We ran RPBE ΔSCF on r²SCAN+rVV10 geometries on a surface Mo atom (bonded to O and 10 Mo, and to C of the adsorbate; 1.2 Å below the adsorbate-free surface's top heavy atom) beside intact adsorbed 3-hexyne on half-monolayer (2×1) phase of O in triply coordinated sites on Mo(110) (coverage 0.89 per nm²) (remark: its lab check passed, but had no case like this; a bond of the surface opens) and found that its Mo 3d5/2 BE (vs. E_F, one-point calibration to experiment) is 227.92 eV and its Mo 3d5/2 BE shift from the substrate signal is 0.03 eV.